- Hf7SiO16 (P1), Bi on Hf's site: the study of a defect (r2SCAN, against HSE06's band edges) E_form (mid-gap Fermi level, growth conditions favoring the defect) 0.47 eV